| Compound | Space group | Method | Result |
|---|---|---|---|
| tetragonal SrMgGaSn2 | I-4m2 | DFT-r2SCAN | real relative permittivity (n² − k²) at 633 nm 2.2; optical dielectric constant (imaginary part, 633 nm) 24 |
| monoclinic RuAl4 | Cm | DFT-r2SCAN | mean Bader charge on ruthenium atoms -4.57 e; mean Bader charge on aluminum atoms 1.14 e |
| Rb4MgAs2 | R-3m | r2SCAN+rVV10 | E(VB) − E(VB−1) 0.19 eV |
| tetragonal Mg5Ag4 | I4/mmm | DFT-r2SCAN | reflectance dip wavelength 620 nm; dip reflectivity R_dip 67 % |